DFT results

gas-phase reaction Co(MeCp)(C2H4)2 → Co(MeCp)(C2H4) + C2H4; PBE0-D3(BJ); Co-C bond distance to the departing ligand in the reactant complex: 2.002 angstrom; Wiberg-Mayer bond order to the leaving group (total): 1.01; Q_Bader(L), L = leaving ligand, reactant geometry: -0.20 e; electronic dissociation energy to unrelaxed fragments: 144 kJ/mol
the gas-phase reaction Co(CO)3(NO) → Co(CO)2(NO) + CO; PBE0-D3(BJ); Co-C bond distance to the departing ligand in the reactant complex: 1.803 angstrom; Wiberg-Mayer bond order to the leaving group (total): 0.65; relaxed force constant of the bond that breaks: 228 N/m; Q_Bader(L), L = leaving ligand, reactant geometry: -0.13 e; electronic dissociation energy to unrelaxed fragments: 171 kJ/mol
gas-phase reaction Co(dmp)3 → Co(dmp)2 + dmp, dmp: 3-dimethylaminopropyl; PBE0-D3(BJ) (remark: a ground state's spin is unsure); Co-C bond distance to the departing ligand in the reactant complex: 1.926 angstrom; Co-N bond distance to the departing ligand in the reactant complex: 2.489 angstrom; Wiberg-Mayer bond order to the leaving group (total): 0.88; Q_Bader(L), L = leaving ligand, reactant geometry: -0.28 e; electronic dissociation energy to unrelaxed fragments: 288 kJ/mol
the gas-phase reaction Co(CO)2(NO)(NMe3) → Co(CO)(NO)(NMe3) + CO; PBE0-D3(BJ); Co-C bond distance to the departing ligand in the reactant complex: 1.794 angstrom; Wiberg-Mayer bond order to the leaving group (total): 0.77; relaxed force constant of the bond that breaks: 240 N/m; Q_Bader(L), L = leaving ligand, reactant geometry: -0.22 e; electronic dissociation energy to unrelaxed fragments: 174 kJ/mol
the gas-phase reaction CoCl(CO)4 → CoCl(CO)3 + CO; PBE0-D3(BJ) (remark: a ground state's spin is unsure); Co-C bond distance to the departing ligand in the reactant complex: 1.817 angstrom; Wiberg-Mayer bond order to the leaving group (total): 0.60; relaxed force constant of the bond that breaks: 190 N/m; Q_Bader(L), L = leaving ligand, reactant geometry: -0.06 e; electronic dissociation energy to unrelaxed fragments: 151 kJ/mol
gas-phase reaction CoCp(CO)(PF3) → CoCp(PF3) + CO; PBE0-D3(BJ); Co-C bond distance to the departing ligand in the reactant complex: 1.719 angstrom; Wiberg-Mayer bond order to the leaving group (total): 0.99; relaxed force constant of the bond that breaks: 366 N/m; Q_Bader(L), L = leaving ligand, reactant geometry: -0.20 e; electronic dissociation energy to unrelaxed fragments: 175 kJ/mol